Computed values

Crystal, System, Theory, Remark, Result
O2 adsorbed on a hydroxylated MgO(111) surface with a bridging OH density of 13.1 nm⁻², associative (non-dissociative) adsorption at 1.09 nm⁻², r2SCAN+rVV10, "the gap nearly closes, so it's sensitive to the cell and method", closest nonbonded contact between adsorbate O and surface H 2.37 angstrom; largest-magnitude change in O-O bond length on adsorption (signed) 0.005 angstrom
"CoCp(CO)2 adsorbed on 4H-SiC(0001), with one H on each top Si atom", associative (non-dissociative) adsorption at 1.02 nm⁻², r2SCAN+rVV10, -, closest nonbonded contact between adsorbate O and surface H 2.75 angstrom; largest Δr(Co–C) upon adsorption 0.031 angstrom; largest-magnitude change in C-C bond length on adsorption (signed) -0.018 angstrom
"acetylacetone (enol) adsorbed on AlN(10-10), with one NH2 on each top Al and one H on each top N", associative (non-dissociative) adsorption at 1.08 nm⁻², r2SCAN+rVV10, "at best metastable, as a reacted form is lower in r2SCAN+rVV10", closest nonbonded contact between adsorbate O and surface H 2.48 angstrom